First-principles data

| compound | symmetry | theory | mass of H2 liberated in step 1 per unit mass of starting material [%] |
|---|---|---|---|
| Sr2PtH6 | I4/mmm | r²SCAN | 0.89 |